{"formula": "first intermediate in the aqueous cleavage of the Ge-Ge bond of GeH2(GeH3)-GeH3 (a cluster model of germanium) by F⁻", "case": "6 further explicit waters, etchant at 1 mol/L, direct path with no adduct; at this point: with the bond broken and a new group on the center", "xc": "B3LYP-D4/C-PCM", "Ge–Ge distance to the leaving group [Å]": 3.552, "length of the new Ge-F bond [Å]": 1.894, "angle θ between the newly formed bond and the bond to the leaving group (LG) [degrees]": 161}
{"formula": "transition state in the aqueous cleavage of the Ge-Ge bond of GeH2(OH)-GeH3 (a cluster model of germanium) by HF with H3O⁺", "case": "3 further explicit waters, etchant at 1 mol/L, its parts already together, direct path with no adduct; at this point: Ge-F forms, Ge-Ge breaks and 3 H transfers", "xc": "B3LYP-D4/C-PCM", "Ge–Ge distance to the leaving group [Å]": 3.240, "imaginary frequency magnitude [cm⁻¹]": 76, "length of the forming Ge–F bond [Å]": 1.831, "attack angle relative to the bond to the leaving group [degrees]": 170}
{"formula": "the second transition state in the aqueous cleavage of the Ge-Ge bond of Ge(GeH3)3-GeH3 (a cluster model of germanium) by NH2O⁻", "case": "3 further explicit waters, etchant at 1 mol/L, direct path with no adduct; at this point: H transfer", "xc": "B3LYP-D4/C-PCM", "Ge–Ge distance to the leaving group [Å]": 4.524, "imaginary frequency magnitude [cm⁻¹]": 1277}
{"formula": "first intermediate in the aqueous cleavage of the Ge-Ge bond of GeH(GeH3)(OH)-GeH3 (a cluster model of germanium) by NH2O⁻", "case": "3 further explicit waters, etchant at 1 mol/L, associative path; at this point: adduct", "xc": "B3LYP-D4/C-PCM", "Ge–Ge distance to the leaving group [Å]": 2.445}